DFT results

AuAl (space group P21/m), off-center Cl on Au's site, the 2e Au site whose nearest neighbor is Al at 2.59 Å, cell with β = 92° / r2SCAN + defect scattering theory (remark: not checked against measurements) / average residual resistivity per at.% over crystal directions, dilute limit 22.4 μΩ cm per at.% / specific residual resistivity along the a axis (dilute limit) 28.6 μΩ cm per at.% / residual resistivity increase per at.% of defects along [010], dilute limit 24.1 μΩ cm per at.% / residual resistivity increase per at.% of defects along [001], dilute limit 14.5 μΩ cm per at.%
TiSi2 (space group Fddd), interstitial boron atom, a shortest, b intermediate, c longest / r2SCAN + defect scattering theory (remark: not checked against measurements) / average residual resistivity per at.% over crystal directions, dilute limit 5.89 μΩ cm per at.% / specific residual resistivity along the a axis (dilute limit) 4.81 μΩ cm per at.% / residual resistivity increase per at.% of defects along [010], dilute limit 5.61 μΩ cm per at.% / residual resistivity increase per at.% of defects along [001], dilute limit 7.24 μΩ cm per at.%
MoSi2 (space group I4/mmm), tungsten substitutional on silicon / r2SCAN + defect scattering theory (remark: not checked against measurements; only the initial slope, as a whole at.% may add far less; may not be converged with the cell's size) / average residual resistivity per at.% over crystal directions, dilute limit 79.9 μΩ cm per at.% / specific residual resistivity along the a axis (dilute limit) 93.6 μΩ cm per at.% / residual resistivity increase per at.% of defects along [001], dilute limit 52.5 μΩ cm per at.%
Ru (space group P63/mmc), interstitial hydrogen atom / RPBE + defect scattering theory / average residual resistivity per at.% over crystal directions, dilute limit 0.308 μΩ cm per at.%